Simulation summary

With RPBE on rescaled rev-vdW-DF2 geometries, we obtain for a single Zr-for-Al substitution 2.1 Å under the mixed Al–Ni termination of NiAl(110) (remark: the same calculation in rev-vdW-DF2 missed its lab check on pure metals) a substitution energy of Zr for Al relative to bulk Zr and bulk Al of 0.72 eV and an E_seg (vs. equivalent site 4.2 Å deep, negative when this site is preferred) of -0.27 eV.

With PBEsol on r2SCAN geometries, we obtain for amorphous Ta4N with one Ta atom replaced by Hf (averaged over the different sites) (remark: not checked against measurements; a learned potential made the glass) a ΔE_sub, reference: bulk Hf, bulk Ta of -0.07 eV.